DFT results

[mBJ] Al4SnSiTe2 in No. 82, fixed Al4SnSiSe2 cell: effective mass of electrons = 0.34 m_e